We ran rev-vdW-DF2 on CCHCHCC* → CCHCHC* + C* on Ir(100) (remark: this method missed its lab check) and found that its activation barrier from the adsorbed reactant is 1.38 eV.